Task: estimate the vdW-DF2 result for IrIn<sub>2</sub> [Fm-3m, #225].
Answer: theoretical E<sub>g</sub> 0.0 eV

Q: What does DFT (PBEsol) give for BeZn<sub>3</sub>Te<sub>4</sub> [I-42m, #121]?
A: The volume is 26 Å^3/atom.

Q: What does PBEsol+DMFT give for TaFeCo<sub>4</sub> [F-43m, #216]?
A: The theoretical E<sub>g</sub> is 0.0 eV.

Q: What does LC-ωPBE give for YLuGe<sub>2</sub>O<sub>7</sub> [C2, #5]?
A: The theoretical direct gap E<sub>g</sub>,dir is 11.26 eV.

Q: What does HSE06 hybrid DFT give for HfZr<sub>3</sub>O<sub>8</sub> [P422, #89]?
A: The theoretical direct gap E<sub>g</sub>,dir is 5.585 eV and the median of the energy distribution of optical transitions is 10.38 eV.

Task: estimate the DFT (PBEsol) result for Sr<sub>2</sub>Pd<sub>3</sub>ZnGe<sub>4</sub> [P-4m2, #115].
Answer: volume 19 Å^3/atom

Task: estimate the BEEF-vdW result for FeNi<sub>4</sub>Zn<sub>3</sub> [P4/mmm, #123] ((001) plane strained biaxially by +2%).
Answer: total magnetic moment per atom 0.4 μB/atom

Task: estimate the HSE06+D3 result for C<sub>2</sub>H<sub>6</sub>Zn [P2<sub>1</sub>/c, #14] (remark: doubtful: two programs disagree under rVV10).
Answer: lattice parameter a 7.279 Å and c 8.056 Å

Task: estimate the PBEsol+DMFT result for Co<sub>3</sub>Ga [Cmcm, #63] (at the lattice parameters of Co<sub>3</sub>Si).
Answer: highest long-lived on-site d-electron moment in the paramagnetic (PM) phase 0.871 Bohr magnetons, maximum equal-time d-shell moment 1.616 Bohr magnetons and mass enhancement factor 2.093

Task: estimate the DFT (PBEsol) result for Ba<sub>2</sub>Mo<sub>2</sub>NO<sub>5</sub> [P4/mmm, #123].
Answer: density of states N(E) averaged over approximately E<sub>F</sub> ± 0.2 eV 0.247 states/eV per atom, shear modulus (VRH average) 113.5 GPa, VRH Young's modulus 285.8 GPa, C<sub>11</sub> 369.6 GPa, C<sub>12</sub> 123.2 GPa and C<sub>13</sub> 107.0 GPa

Task: estimate the MACE-MPA-0 (machine-learned potential) result for Sc<sub>4</sub>IrCoFe<sub>2</sub> [R-3m, #166] (remark: without LO-TO splitting).
Answer: maximum zone-center phonon frequency (no LO-TO splitting) 218 cm^-1

Task: estimate the HSE06 hybrid DFT result for Pb<sub>4</sub>CdS<sub>2</sub>Se<sub>3</sub> [R-3m, #166] (at the lattice parameters of Pb<sub>4</sub>MgS<sub>2</sub>Se<sub>3</sub>) (remark: doubtful).
Answer: effective mass of electrons 0.16 m_0

Q: What does r2SCAN meta-GGA give for La<sub>3</sub>Ga [P4/mmm, #123]?
A: The bulk elastic modulus is 28 GPa.

Q: What does PET-OMat-S (machine-learned potential) give for LuNbSe<sub>4</sub> [C2/c, #15] (+1% (001) biaxial strain, out-of-plane dimension fixed)?
A: The strain energy is 1.666 meV atom⁻¹ and the half-trace of the in-plane stress tensor (compression negative) is 1.074 GPa.

Q: What does HSE06 hybrid DFT give for YMnC [P4<sub>2</sub>/mmc, #131] (remark: not the ground state; doubtful)?
A: The shear modulus (VRH average) is 51.72 GPa, the VRH Young's modulus is 130.9 GPa, the C<sub>11</sub> is 149.3 GPa, the C<sub>12</sub> is 65.70 GPa, the C<sub>13</sub> is 62.13 GPa and the C<sub>33</sub> is 157.0 GPa.

Q: What does DFT-LDA give for UFeSe<sub>3</sub> [Cmcm, #63] (remark: doubtful)?
A: The ΔE<sub>f</sub> is -0.7 eV atom⁻¹.